Computed values

Within HSEsol, Hf3Sn intermetallic (space group Pm-3n) is found to have an electronic DOS in a window of about ±0.4 eV centered on the Fermi energy of 0.892 states/eV per atom. Within PBEsol+SOC, FeP (space group I41md) is found to have a total magnetic moment per atom of 0.56 μB/atom. Within PBEsol+D3, berndtite (SnS2) (space group P-3m1) (strained +3.6% in shear between [0001] and [11-20]) is found to have an E_strain of 1.476 meV/atom and a tangential stress of 0.630 GPa. Within DFT (r2SCAN), Na2AgF3 (space group Immm) is found to have an average volume per atom of 13.2 Å3/atom.